DFT results

Q: What does RPBE ΔSCF on r²SCAN+rVV10 geometries give for a surface Cu atom (bonded to 9 Cu, and to N of the adsorbate; 0.2 Å above the adsorbate-free surface's top heavy atom) beside intact adsorbed BuNH2 on bare Cu(111) (coverage 1.14 per nm²) (remark: its lab check passed, but had no case like this)?
A: The copper 2p3/2 electron binding energy below the Fermi level after calibration against a single experimental peak is 932.52 eV and the Cu 2p3/2 BE shift from the substrate signal is -0.29 eV.